Computed values

According to r2SCAN, Ta4Nb4Ru [I4/mmm] has a magnetization M of 0.00 μB per atom.

According to r2SCAN+rVV10, Cr3Nb5Se20 [Pm] (remark: the magnetic order is undecided) has a magnetization M of 0.32 μB per atom.

According to r2SCAN, Cu$_{8}$Os(BC$_{2}$N$_{2}$)(BC$_{4}$N$_{4}$)$_{7}$(CN)N [P1] has a magnetization M of 0.00 μB per atom.

At the PBEsol level, Sc$_{3}$Se$_{2}$S$_{2}$ [C2/m] shows a magnetization M of 0.00 μB per atom.

According to r2SCAN+rVV10, yavapaiite-type BaGe(PO$_{4}$)$_{2}$ has a magnetization M of 0.00 μB per atom.

At the r2SCAN+rVV10 level, the barium calcium iodide BaCa$_{2}$I$_{6}$ [P$\bar{3}$1m] shows a magnetization M of 0.00 μB per atom.

According to r2SCAN, cubic perovskite strontium hafnate has a magnetization M of 0.00 μB per atom.

At the r2SCAN+rVV10 level, tetraindium triselenide (In$_{4}$Se$_{3}$) [Pnnm] shows a magnetization M of 0.00 μB per atom.

At the r2SCAN+rVV10 level, sodium monophosphide (NaP) [P2$_{1}$2$_{1}$2$_{1}$] shows a magnetization M of 0.00 μB per atom.

At the r2SCAN+rVV10 level, HgAs$_{2}$O$_{6}$ [P$\bar{3}$1m] shows a magnetization M of 0.00 μB per atom.

At the r2SCAN level, Na$_{5}$GeAs$_{3}$ [P2$_{1}$/c] shows a magnetization M of 0.00 μB per atom.

According to vdW-DF-cx, the tantalum telluride Ta$_{2}$Te [P4/nmm] has a magnetization M of 0.00 μB per atom.

At the r2SCAN level, Sr$_{7}$Ti$_{6}$Ir$_{2}$NbO$_{24}$ [P1] (remark: the magnetic order is undecided) shows a magnetization M of 0.03 μB per atom.

According to r2SCAN+rVV10, Rh7MoSe36Cl24 [P1] (remark: the magnetic order is undecided) has a magnetization M of 0.04 μB per atom.

According to PBEsol, ZrCoGa$_{5}$ intermetallic [P4/mmm] has a magnetization M of 0.00 μB per atom.

At the r2SCAN level, the iron nickel arsenide FeNiAs$_{4}$ [P2$_{1}$/c] shows a magnetization M of 0.00 μB per atom.

According to r2SCAN, holmium(III) sulfide (Ho$_{2}$S$_{3}$) [Pnma] (remark: 4f moments left out) has a magnetization M of 0.00 μB per atom.

According to r2SCAN, the zinc niobium tungsten nitride Zn$_{18}$NbW$_{17}$N$_{36}$ [P$\bar{6}$m2] has a magnetization M of 0.00 μB per atom.

At the r2SCAN level, LaMg$_{4}$Cu$_{2}$ intermetallic [P4$_{2}$/mnm] shows a magnetization M of 0.00 μB per atom.

At the r2SCAN level, EuNiIn5 [P4/mmm] shows a magnetization M of 0.00 μB per atom.

At the PBEsol level, Sr3TeO6 [R-3] shows a magnetization M of 0.00 μB per atom.

According to r2SCAN+rVV10, Cs$_{2}$TeSe$_{4}$ [C2/m] has a magnetization M of 0.00 μB per atom.

At the r2SCAN+rVV10 level, Nd$_{2}$TeS$_{2}$ [P$\bar{3}$m1] (remark: 4f moments left out) shows a magnetization M of 0.00 μB per atom.

At the r2SCANh level, tetragonal Ba$_{2}$CoSi$_{2}$O$_{7}$ shows a magnetization M of 0.00 μB per atom.